Calculated properties

Crystal  Symmetry  Case  Functional  Remark  Result
surface-fluorinated α-Al2O3(0001), 10.2 F nm⁻²  -  ligand transfer F* + BCl3 → Cl* + BFCl2, which hands Cl to a top Al atom (originally bonded to 2 O and 2 F), surface area of 1.37 nm² per cell  HSE06-D3(BJ)//r2SCAN+rVV10  r2SCAN+rVV10 missed its lab check on barriers; a lower path may exist; a more strongly bound state lies off this path; the starting site has a lower form  Ea,overall (largest rise from any state to a later one, incl. desorption) 0.29 eV
M-phase (P21/c) ZrO2 (001) film with 6 layers of metal ions and vacuum on both sides  -  2×1 in-plane supercell, bare slab, 1 Mg replacing Zr plus 1 O vacancy in a 54 Å² cell, dopants in the film's middle layers  r2SCAN+rVV10  not checked against measurements; the doped film is only metastable  magnesium dissolution energy (rock-salt MgO in, monoclinic ZrO2 out) 1.516 eV per Mg; absolute change on doping in the vacuum-level difference between the two faces 0.25 eV
diamond cubic Si  Fd-3m  Au on Si's site next to interstitial Na, charge -1, spin 1/2, about C1 symmetry, nucleus: Si with 4 Si at 2.36 to 2.37 Å, 3.84 Å from the atom with the most spin  DD-PBE0 on HSE06 geometries  -  local spin population from Voronoi analysis 0.032 electrons
alpha-cristobalite SiO2 (101) surface, single silanol coverage 4.9 /nm²  -  reaction O-Ni(C5H5)* + H2 → O-NiH* + CpH (co-reactant's ligand exchange; following O-H* + NiCp2 → O-Ni(C5H5)* + CpH; the grafted Ni is bonded to one O of the surface), A = 1.63 nm² per surface cell  transition-state theory on HSE06-D3(BJ)//r2SCAN+rVV10  r2SCAN+rVV10 missed its lab check on barriers; a spin crossing wasn't calculated; the products lie above the transition state  log10 of the number of barrier crossings per second per free site from the gas at 1 Torr, 100 °C -14.7; log10 of the number of barrier crossings per second per free site from the gas at 1 Torr, 200 °C -11.0; log10 of the number of barrier crossings per second per free site from the gas at 1 Torr, 300 °C -8.5; log10 of the number of barrier crossings per second per free site from the gas at 1 Torr, 400 °C -6.8
La2O3 with an amorphous structure  -  reaction La-O + NH3 → La-NH2 + H-O of one molecule with one La-O bond, one typical site with d(La–O) = 2.46 Å, CN(attacked La) = 7 O, CN(leaving O) = 4 La, ∠La–O–La = 104°, 106° and 135° to this bond  transition-state theory on r2SCAN+rVV10  not checked against measurements; a learned potential made the glass; other bonds change too; may be several orders of magnitude too high; the search is unsure in glasses with a metal; includes the molecule's move from another atom, where it may react more easily; the attacked bond doesn't fully break; no tunnelling or back reaction  log₁₀ of the elementary-step rate constant in s⁻¹ once the molecule has reached the bond, at 25 °C -4.3
monoclinic HfO2  -  sulfur–tin complex (S_O–Sn_Hf), charge +1, spin 1/2, on the O site with 3 Hf at a mean 2.08 Å, about C1 symmetry, nucleus: O with 2 Hf at 2.08 to 2.09 Å, 1 Sn at 2.22 Å and 1 S at 2.37 Å, 2.37 Å from the atom with the most spin  r2SCAN on HSE06 geometries  this charge is never the stable one; in a test radical the isotropic part was over 25% off the all-electron value  ¹⁷O isotropic hyperfine coupling constant -70.5 MHz; anisotropic part b of the ¹⁷O hyperfine interaction (A∥ = a_iso + 2b) -55.3 MHz
3C-SiC  -  vanadium at an interstitial site, at the energy minimum of the migration path  hybrid DFT (HSE06)  a rival form or path lies close; not checked against measurements  relaxation volume (charge state +2, electron reservoir at the VBM) 13.9 Å3; relaxation volume in charge state +2 with the Fermi level at the conduction band minimum 13.1 Å3
hydroxylated monoclinic ZrO2(001) surface bearing 7.5 bridging OH/nm², after 7.5 OH/nm² were substituted by F  -  surface area of 1.07 nm² per cell  r2SCAN+rVV10  -  mean net atomic charge (Bader) before modification, surface Zr that gains 2 added F neighbors 2.66 e; mean Bader charge of surface Zr bonded to 2 added F, after modification 2.71 e; initial mean bond distance to back-bonded O neighbours, intact bonds, for surface Zr that takes up 2 added F 2.150 Å; average length of the unbroken Zr–O back bonds after surface modification, for surface Zr atoms with 2 added F attached 2.123 Å
amorphous In-Ga oxide (In:Ga = 1:5)  -  O atom (of a hydroxyl; neighbours Ga at 1.92 Å (which has 4 O), In at 2.24 Å (5 O); H at 0.996 Å; 1.0 Å from the defect) at interstitial H (charge -1; as a hydroxyl; nearest metals Ga at 2.6 Å, In at 2.7 Å, Ga at 2.8 Å, Ga at 2.9 Å and Ga at 3.2 Å)  DFT (r2SCAN)  such values missed their lab check; a learned potential made the glass; metals trap two of the electrons, and in HSE06 such forms are almost never as stable as charge +1; includes a lasting rearrangement of the glass  C_Q (e²qQ/h) of ¹⁷O 6.78 MHz; quadrupolar asymmetry parameter ηQ 0.30
F_i point defect near the interface of a-HfO2 on a-InGaZn4O7  -  1.9 Å into the amorphous InGaZn4O7 from interface 1, bonded to 2 Zn at charge -1, Fermi level at the VBM of amorphous InGaZn4O7, against F2 molecules  DFT (r2SCAN)  one site in one model; includes a wider rearrangement of the stack; the defect moves or rebonds away from this site; not checked against measurements  defect formation energy E_f for q = -1 -1.07 eV
saturated GaN(10-10) with one Ga–NH2 bond per topmost Ga and one N–H bond per topmost N  -  band of the antisymmetric C-H stretch of CH3 bonded to Si (6 modes per cell) at the reacting site after the step N-H* + SiMe3(NMe2) → N-SiMe3* + HNMe2, in-plane cell area of 1.0 nm²  DFT-PBEsol  another conformer than in r2SCAN+rVV10; the product may have lower forms  average length of the stretching bonds 1.105 Å
initially unpassivated gold (100) surface with chlorine adsorbed to an areal density of 8.9 atoms/nm²  -  surface area of 1.34 nm² per cell  r2SCAN+rVV10  a rebuilt layer, which a real surface needn't reach; this method missed its lab check on level shifts  work function Φ 6.87 eV; modification-induced work function change, ΔΦ 1.74 eV
the reaction Sc(N(CH3)2)3* → Sc(N(CH3)2)2* + N(CH3)2* on Al/Sc-terminated Al3Sc(111) precovered with 5.4 C2H5 per nm²  -  2.03 nm² cell  r2SCAN+rVV10//rev-vdW-DF2  the same calculation in rev-vdW-DF2 missed its lab check on clean surfaces' barriers; the layer rearranges into a higher form than its reference, and a lower one may exist  transition-state energy relative to the adsorbed reactant 1.97 eV; TS energy vs. gas-phase reactant 0.93 eV
monoclinic (P21/c) Hf0.5Zr0.5O2 with Y on 12.5% of the cation sites and F on 6.25% of the anion sites  -  stress-free, one quasi-random Hf14Zr14Y4O60F4 cell  r2SCAN+rVV10  not checked against measurements  pseudocubic short-axis length 5.172 Å; intermediate pseudo-cubic cell parameter 5.225 Å; long-axis lattice parameter of the pseudocubic cell 5.326 Å
c-BN  -  nitrogen self-interstitial (N_i), charge 0, D2 but nearly D2d symmetry, local vibrational mode: the 2nd highest of 2  DFT (r2SCAN)  may lie within the host's longitudinal optical band  harmonic ¹⁴N → ¹⁵N isotope shift for the defect N atom -19.6 cm-1
a bilayer of H-WSeTe (Se-W-Te from the bottom) on H-WSeTe (Te-W-Se from the bottom) in AbA CbC stacking  -  sites lettered from the bottom, anions in capitals  rev-vdW-DF2 with spin-orbit coupling  not checked against measurements  VBM at Γ relative to the vacuum level above -4.293 eV; contribution of layer 1 from the bottom to the valence band maximum 50 %; contribution of layer 2 from the bottom to the valence band maximum 50 %; vacuum-aligned CBM at fractional position 0.58 along Γ→K (top-side vacuum reference) -3.532 eV; fraction of the CBM state localized on layer 1 from the bottom 50 %; fraction of the CBM state localized on layer 2 from the bottom 50 %
amorphous indium zinc oxide with an atomic In:Zn ratio of 2:1  -  O atom (bonded to 2 In and 2 Zn at 2.04 to 2.24 Å), melt-quench model no. 7, without defects  LAK on r2SCAN geometries  such values missed their lab check; a learned potential made the glass  C_Q (e²qQ/h) of ¹⁷O 1.78 MHz
ZrSiO4  I4_1/amd  aluminum substituting for silicon (Al_Si), charge 0, spin 1/2, about Cs symmetry, nucleus: Si with 4 O at 1.62 to 1.63 Å, 3.3 Å from the atom with the most spin  DD-PBE0 on HSE06 geometries  a lower, rearranged state exists; the isotropic part lacks core polarization  ²⁹Si isotropic hf coupling (Axx + Ayy + Azz)/3 1.42 MHz; ²⁹Si anisotropic HFCC A_aniso (A∥ = A_iso + 2A_aniso) -0.33 MHz
Ru  P6_3/mmc  tungsten impurity atom on the (0001) facet, terrace adsorption of atomic W at the hcp hollow, line density 1/(8.1 Å) parallel to the close-packed B ledge (triangular riser), unreconstructed (01-19) vicinal face, terraces of mean width 10.5 Å bounded alternately by A and B ledges  r2SCAN+rVV10 on rescaled PBEsol geometries  -  local magnetic moment on W 0.0 μB
reaction MoO2(acac)2* → MoO(acac)2* + O* on Mo(110) precovered with 9.1 CO per nm²  -  1.75 nm² cell, acac: acetylacetonate  optB88-vdW//rev-vdW-DF2  the same calculation in rev-vdW-DF2 missed its lab check on clean surfaces' barriers; the barrier may be too high, as the path starts above the reactants' lowest state; it binds differently on the clean surface  transition-state energy relative to that on the clean surface, both referenced to the gas phase 2.46 eV
Co at the Σ3 (111)[1-10] symmetric tilt grain boundary (coherent twin) in fcc Rh  -  1.33 solute atoms per nm²  DFT (r2SCAN)  this method missed its lab check  solute segregation energy from its most stable site in bulk Rh to the most favourable segregation site (negative for exothermic segregation) -0.06 eV
SiHBr3 adsorbate on the Si-terminated (021) surface of ZrSi2 (axis setting c < a < b)  -  -  RPBE//rev-vdW-DF2  the same calculation in rev-vdW-DF2 missed its lab check  Ead (negative = bound) 0.29 eV; formation energy E_f with respect to gaseous HBr, SiH4 and H2 -1.76 eV
N2O* → NO* + N* on Ir(111) already carrying 9.7 × 10¹⁴ O adatoms/cm²  -  in-plane cell area 1.03 nm²  optB88-vdW//rev-vdW-DF2  the same calculation in rev-vdW-DF2 missed its lab check on clean surfaces' barriers; the layer rearranges into a higher form than its reference, and a lower one may exist; the search may have missed a lower arrangement of the layer; it binds differently on the clean surface  transition-state energy relative to that on the clean surface, both referenced to the gas phase 1.41 eV
In-Ga-Zn oxide (amorphous, 3:1:1 metal atomic ratio)  -  In atom (bonded to 5 O; to 6 O without the defect; 2.43 Å from the defect) at an O vacancy (charge 0; the missing O was bonded to 3 In and 1 Zn; nearest metals In at 1.8 Å, In at 2.1 Å, Zn at 2.4 Å, In at 2.4 Å and Ga at 2.9 Å)  DFT (r2SCAN)  such values missed their lab check, which had only other elements; a learned potential made the glass  ¹¹⁵In NQCC (C_Q) -240 MHz; quadrupolar asymmetry parameter ηQ 0.34
adsorbate-free Al(111)  -  reaction Ti(NMe2)4 → Ti(NMe2)3* + NMe2* (dissociative adsorption), A = 1.10 nm² per surface cell  RPBE//r2SCAN+rVV10  not checked against measurements  binding energy before reaction (negative if bound) 0.99 eV; reaction energy from separated reactants to product 1.21 eV
Pca2_1 ZrO2 (100) slab in vacuum (6 cation layers)  -  c-axis polarization, (1×2) surface cell, unpassivated, 1 Sn on Zr sites in a 51 Å² cell, dopants in the second cation layer  one-shot HSE06 on r2SCAN+rVV10 orbitals and geometries  not checked against measurements; the k-mesh can miss a band edge  ionization energy of the surface near the dopants 8.35 eV; ionization potential on the side away from the dopants 8.16 eV; χ (dopant-side surface) 3.32 eV; electron affinity (E_vac − EC), far face 3.13 eV; calculated band-gap energy (counting any surface states) 5.03 eV
aqueous conversion of [Cu(C4H2O4)(H2O)3]⁻ (tetrahedral, singlet, ligand bound by 1 carboxyl O) to [Cu(C4H2O4)(H2O)2]⁻ (T-shaped, singlet, ligand bound by 1 carboxyl O)  -  balanced by liquid water; ligand, in any protonation state: maleate  ωB97M-V/SMD//B3LYP-D4 with 12 explicit outer waters and a learned potential's vibrations  not checked against measurements; unsure by about 10 kJ/mol  standard ΔG at 25 °C 20.0 kJ mol⁻¹